Calculated properties

Task: estimate the r²SCAN result for CuMoO4 [P-1, #2].
Answer: largest atomic moment 0.68 μB, magnetisation 0.12 T and lead of parallel spins over the best other order 2 meV per magnetic atom

Q: What does r²SCAN+U give for Bi3InO6 [R3, #146]?
A: The volume is 15.4 Å³ per atom.

Task: estimate the r²SCAN+rVV10 result for Li2CdCl4 [Imma].
Answer: volume 21.1 Å³ per atom

Task: estimate the B3LYP result for F3Rb [R-3m, #166].
Answer: calculated least direct gap 4.77 eV and density 2.32 g/cm³

Q: What does PBE give for Na4O5W [P4/n, #85]?
A: The formation energy is -1.97 eV per atom.

Q: What does r²SCAN+rVV10 give for CoPRu [P4/nmm, #129]?
A: The formation energy is -0.47 eV per atom.

Task: estimate the HSE06 result for BaCl6Sr2 [P-3m1, #164].
Answer: calculated band gap 6.69 eV

Task: estimate the r²SCAN+U+rVV10 result for Co2O3 [C2/m, #12].
Answer: formation energy -1.09 eV per atom